{"formula": "VB3", "sg": "#12", "case": "isolated W impurity", "xc": "DFT-r2SCAN", "solution energy of W [eV]": -1.05, "W dissolution enthalpy under solute-saturated conditions [eV]": 0.20, "W impurity relaxation volume Ω_rel [Å³]": 3.3}
{"formula": "Hf6C2N3", "sg": "#162", "case": "isolated W impurity", "xc": "DFT-r2SCAN", "solution energy of W [eV]": 1.89, "W dissolution enthalpy under solute-saturated conditions [eV]": 2.07, "W impurity relaxation volume Ω_rel [Å³]": -5.2}